Computed values

formula; space group; theory; formation energy [eV/atom]
Zr4IrPdP2; Pm; PET-OMat-S (machine-learned potential); -1.04